compound; case; theory; remark; result
SiF4* → SiF3* + F* on Ir(211) already carrying 16.4 × 10¹⁴ Si adatoms/cm²; 1.09 nm² cell; rev-vdW-DF2; "this method missed its lab check on clean surfaces' barriers; the surface itself rearranges; the layer rearranges into a lower form than its reference; the layer is metastable"; "activation barrier from the adsorbed reactant 0.99 eV; reverse activation barrier from the separately adsorbed products 1.70 eV"
reaction Ru(Me-amd)* → Ru* + Me-amd* on Ru(0001); Me-amd: N,N'-dimethylacetamidinate; r2SCAN+rVV10//rev-vdW-DF2; the same calculation in rev-vdW-DF2 missed its lab check; activation barrier from the adsorbed reactant 0.27 eV
the reaction CHOH* → HCO* + H* on Si-terminated IrSi(011) (axes b < a < c); -; RPBE//rev-vdW-DF2; -; activation barrier from the adsorbed reactant 0.72 eV
CH3CHCH2(a) → CH3CHCH(a) + H(a) on the Mo(111) facet; -; r2SCAN+rVV10//rev-vdW-DF2; the same calculation in rev-vdW-DF2 missed its lab check; "activation barrier from the adsorbed reactant 0.70 eV; energy of the transition state relative to the gas-phase reactant -1.07 eV"